First-principles data

## La2CdGa2 (P4/mbm)
DFT (r2SCAN) results
computed E_gap: 0.0 eV